{"compound": "aqueous ligand substitution [Ge(H₃SiO₄)(OH)₄]⁻ + H₄SiO₄ → [Ge(H₃SiO₄)₂(OH)₃]⁻ + H₂O", "system": "ligand, in any protonation state: silicate", "method": "r²SCAN-D4/SMD//B3LYP-D4 with no outer waters", "remark": "not checked against measurements, and ωB97M-V/SMD's mean absolute error on binding constants is 9.3 log units", "log_10 K (25 °C)": 0.9}
{"compound": "O/InP(110) with 24.5 O atoms nm⁻² adsorbed on the originally clean surface", "system": "removal of one surface atom as In(g), 1.47 nm² cell", "method": "HSE06//r²SCAN+rVV10", "remark": "not checked against measurements; a rebuilt layer, which a real surface needn't reach; an upper bound", "ΔE_removal at the most favorable site found, with any ligands drawn from the surface [eV]": 5.28}
{"compound": "free-standing wurtzite (P6_3mc) ZnO(0001) slab with 6 cation layers", "system": "2×2 cell, with 1 × (O²⁻ added on the positive face and O²⁻ taken off on the negative face) per 36 Å² cell", "method": "PBEsol on r²SCAN+rVV10 geometries", "remark": "not checked against measurements; unsure, as the film's gap is nearly or fully closed in r2SCAN+rVV10", "specific surface energy (mean of both faces) [J/m^2]": 1.45, "excess energy over wurtzite bulk (P63mc) [meV per cation]": 272.7, "vacuum level difference between the polar faces (positive minus negative) [eV]": -0.04}
{"compound": "SiCl₄* dissociation to SiCl₃* and Cl* on CH₃-precovered (8.8 nm⁻²), Si-terminated C54-TiSi₂(111)", "system": "1.36 nm² cell", "method": "RPBE//rev-vdW-DF2", "remark": "the surface itself rearranges; may include a further rebuilding of the surface; the barrier may be too low, as DFT didn't follow the whole path", "transition-state energy relative to the gas-phase reactant [eV]": 2.33}
{"compound": "C₃-back-bonded Si dangling bond near the polar-face interfaces of nitrided SiO₂ with 4H-SiC", "system": "0.7 Å into the 4H-SiC from interface 1, the Si face, (0001), of 4H-SiC against nitrided SiO2, total charge 0, reaction: Si-F + H2O → Si-OH + HF", "method": "r2SCAN", "remark": "one path at one site in one model; an end point may not be fully relaxed; not checked against measurements", "transition-state energy relative to the isolated neutral passivated site and gas-phase H₂O [eV]": 1.54, "final-state energy minus the summed energies of the separate neutral passivated site and gas-phase H₂O molecule [eV]": 0.03}
{"compound": "diamond(111), with one H on each top C atom", "system": "band of the C-H stretch of CH bonded to three C (the lower in wavenumber of 2 such; one mode per cell) at the reacting site after the step C-H* + Hf(NMe2)4 → C-Hf(NMe2)3* + HNMe2, 0.9 nm² cell", "method": "rev-vdW-DF2", "remark": "the product may have lower forms", "wave number (harmonic) [cm⁻¹]": 2771}
{"compound": "amorphous multicomponent oxide with In, Ga and Zn cations in a mole ratio of 5:1:6", "system": "H on metal at an O vacancy holding one H (charge -1; with two electrons trapped on metals)", "method": "r2SCAN", "remark": "such values missed their lab check, which had only other elements; a learned potential made the glass; most sites may ionize in a larger cell; some sites aren't minima in HSE06; some sites include a lasting rearrangement of the glass; most sites are probably less stable than at charge +1", "absolute ²H quadrupole coupling constant C_Q, averaged over 28 sites [MHz]": 0.060, "smallest absolute ²H quadrupole coupling constant C_Q among 28 sites [MHz]": 0.036, "largest ²H NMR quadrupolar coupling magnitude C_Q in a set of 28 sites [MHz]": 0.095, "standard deviation (1σ) of the magnitude of the ²H quadrupolar coupling constant C_Q over 28 sites [MHz]": 0.017, "average of abs(C_Q) for hydrogen-2 over the 3 sites where it is bound to 2 In [MHz]": 0.053, "magnitude of the ²H quadrupole coupling constant C_Q (e²qQ/h), mean of 3 sites bonded to 1 In and 1 Ga [MHz]": 0.070}
{"compound": "missing O atom with H added, near the boundary of amorphous HfO₂ on amorphous InGaZnO₄", "system": "2.0 Å into the amorphous InGaZnO4 from interface 2", "method": "HISS", "remark": "one site in one model; shallow levels aren't counted; the passivant doesn't stay bonded at the defect; includes a wider rearrangement of the stack; its depth differs with its charge", "equilibrium charge state for EF = E_VBM of a-InGaZnO₄ [e]": 3, "q at EF = E_CBM of amorphous InGaZnO₄ [e]": 1}
{"compound": "the reaction Sc(Me-amd)Cp2* → ScCp2* + Me-amd* on Al/Sc-terminated Al3Sc(111) precovered with 2.5 CH3CH(CH2)CH3 per nm²", "system": "2.03 nm² cell, Me-amd: N,N'-dimethylacetamidinate", "method": "RPBE//rev-vdW-DF2", "remark": "the barrier may be far too high, as the path may not begin at the reactant's lowest pose", "transition-state energy relative to the gas-phase reactant [eV]": 4.43}
{"compound": "a-Si₂N₂O slab carrying 1.7 NH₂, 3.4 OH and 3.4 NH per nm² of surface", "system": "etch step (*N)(*O)2Si(OH) + H2O(g) + H2O(g) → (*O)2Si(OH)2 + *NH + H2O(g) (H2O breaking the Si-N back bond, with a second H2O as the proton's relay), at the Si that starts bonded to O at 1.62, O at 1.63, O at 1.63 and N at 1.71 Å, whose 1.71 Å bond breaks, 1.18 nm² cell", "method": "r²SCAN+rVV10", "remark": "its edge-sharing tetrahedra may be unusually reactive; one patch of a glass that a learned potential made; one site of one small amorphous model; the surface is metastable, as it has a lower form", "vibrational zero-point energy of the separated products relative to that of the separated reactants [eV]": 0.13}
{"compound": "ZrSi₂", "space_group": "Cmcm", "system": "Ge diffusing by the vacancy mechanism, on Si's site, paired with a vacancy of Si, axes c < a < b", "method": "PBEsol on r²SCAN geometries", "remark": "not checked against measurements", "binding energy of the solute–vacancy pair (positive values mean binding) [eV]": 0.10}
{"compound": "Si diffusion along the (11-21)[1-100] symmetric tilt grain boundary in hcp Ru", "method": "r2SCAN", "remark": "this method missed its lab check", "substitutional Si energy relative to the most stable Si site there [eV]": 0.00, "relative energy of the substitutional Si–vacancy pair on Ru sites, referenced to the most stable Si state there [eV]": 1.68}